monoclinic HfO2 (P21/c), Y on Hf's site next to interstitial H, net spin 1 μB at charge -1 and 0 μB at charge -2, in a metastable form at charge -1
functional: HSE
remark: one charge is never the lowest (negative U); the pair isn't bound at some charges; the host also self-traps holes; from an extrapolated curve; such barriers missed their lab check, and real ones can be far lower
classical barrier for hole capture at charge state -2 (configuration-coordinate diagram): 0.40 eV

diamond cubic Si (Fd-3m), In on Si's site next to interstitial Ni, net spin 1 μB at charge 0 and 0 μB at charge -1, in a metastable form at charge 0
functional: HSE
remark: such barriers missed their lab check, and real ones can be far lower
E_b,n (classical, CC diagram, q = 0 before capture): 2.19 eV
Marcus barrier height for electron trapping at the defect with charge 0: 1.72 eV
hole capture barrier from Marcus theory (initial charge state -1): 0.09 eV

4H-silicon carbide, As_{Si}–Cl_{C} pair, hh configuration (C at an h site, Si at an h site), magnetic moment 0 μB in charge state 0 and 1 μB in charge state -1
functional: DD-r2SCAN
remark: a lower electronic state was found; depends on the cell's size; the carrier changes its orbital on the way; from an extrapolated curve; such barriers missed their lab check, and real ones can be far lower
E_b,n (classical, CC diagram, q = 0 before capture): 0.04 eV

α-alumina, point defect Agᵢ, spin-polarized, total moment 1 μB at charge state 0 and 0 μB at charge state -1, not the lowest-energy structure but a metastable one at charge state 0
functional: DD-r2SCAN
remark: one charge is never the lowest (negative U); such barriers missed their lab check, and real ones can be far lower
E_b,n (classical, CC diagram, q = 0 before capture): 0.19 eV
Marcus barrier height for electron trapping at the defect with charge 0: 0.07 eV

anatase (titanium dioxide), point defect Ni_{Ti}, net magnetization 1 μB (q = -1), 2 μB (q = -2)
functional: DD-r2SCAN
remark: the host also self-traps holes; from an extrapolated curve; such barriers missed their lab check, and real ones can be far lower
classical barrier for hole capture at charge state -2 (configuration-coordinate diagram): 0.03 eV
hole capture barrier from Marcus theory (initial charge state -2): 0.04 eV

ordered Hf₀.₅Zr₀.₅O₂ (Pc), W_{Hf}–Hᵢ pair, spin-polarized, total moment 2 μB at charge state +1 and 1 μB at charge state 0, not the lowest-energy structure but a metastable one at charge state +1
functional: HISS
remark: a lower electronic state was found; one vibration describes it poorly; the host also self-traps holes; such barriers missed their lab check, and real ones can be far lower
classical barrier for hole capture at charge state 0 (configuration-coordinate diagram): 0.27 eV
hole capture barrier from Marcus theory (initial charge state 0): 0.22 eV

α-quartz silica, v_{Si}–Hᵢ pair, net magnetization 0 μB (q = -1), 1 μB (q = -2)
functional: DD-r2SCAN
remark: a lower electronic state was found; one charge is never the lowest (negative U); one vibration describes it poorly; such barriers missed their lab check, and real ones can be far lower
E_b,n (classical, CC diagram, q = -1 before capture): 0.06 eV
Marcus barrier height for electron trapping at the defect with charge -1: 0.00 eV

monoclinic zirconia (P2₁/c), point defect Ba_{Zr}, net magnetization 0 μB (q = 0), 1 μB (q = -1)
functional: r²SCAN
remark: one charge is never the lowest (negative U); from an extrapolated curve; such barriers missed their lab check, and real ones can be far lower
E_b,n (classical, CC diagram, q = 0 before capture): 0.00 eV
Marcus barrier height for electron trapping at the defect with charge 0: 0.02 eV

monoclinic gallium oxide, point defect Sb_{Ga}, 6-fold O-coordinated Ga site, mean distance 2.00 Å, total magnetic moment 1 μB for q = +1 and 0 μB for q = 0
functional: HSE
remark: one charge is never the lowest (negative U); such barriers missed their lab check, and real ones can be far lower
E_b,n (classical, CC diagram, q = +1 before capture): 0.01 eV
Marcus barrier height for electron trapping at the defect with charge +1: 0.01 eV

wurtzite GaN (P63mc), Li on Ga's site next to Mg on Ga's site, net spin 2 μB at charge +1 and 1 μB at charge 0
functional: r²SCAN
remark: the same atoms are lower as another defect; the spin is unsure; such barriers missed their lab check, and real ones can be far lower
E_b,n (classical, CC diagram, q = +1 before capture): 0.58 eV

β-Si3N4 (P63/m), Ge on Si's site next to interstitial H, net spin 1 μB at charge -2 and 0 μB at charge -3, in a metastable form at charge -2
functional: r²SCAN
remark: it has rearranged away from the named sites; one charge is never the lowest (negative U); the pair isn't bound at some charges; from an extrapolated curve; such barriers missed their lab check, and real ones can be far lower
classical barrier for hole capture at charge state -3 (configuration-coordinate diagram): 2.35 eV

bixbyite indium oxide, point defect Mg_{In}, 6-fold O-coordinated In site, mean distance 2.19 Å, total magnetic moment 2 μB for q = +1 and 1 μB for q = 0
functional: r²SCAN
remark: the same atoms are lower as another defect; one charge would lose its carrier to a band; from an extrapolated curve; such barriers missed their lab check, and real ones can be far lower
E_b,n (classical, CC diagram, q = +1 before capture): 1.56 eV
Marcus barrier height for electron trapping at the defect with charge +1: 1.87 eV

tetragonal strontium titanate (I4/mcm), point defect Re_{Ti}, net magnetization 1 μB (q = +2), 2 μB (q = +1)
functional: DD-r2SCAN
remark: the carrier changes its orbital on the way; depends on the cell's size; may include a distortion of the host itself; from an extrapolated curve; such barriers missed their lab check, and real ones can be far lower
E_b,n (classical, CC diagram, q = +2 before capture): 0.04 eV
classical barrier for hole capture at charge state +1 (configuration-coordinate diagram): 0.62 eV

cubic yttrium oxide (Ia3̄), point defect Al_{Y}, 6-fold O-coordinated Y site, mean distance 2.28 Å, total magnetic moment 1 μB for q = +1 and 0 μB for q = 0
functional: r²SCAN
remark: the host also self-traps holes; from an extrapolated curve; such barriers missed their lab check, and real ones can be far lower
classical barrier for hole capture at charge state 0 (configuration-coordinate diagram): 0.08 eV
hole capture barrier from Marcus theory (initial charge state 0): 0.11 eV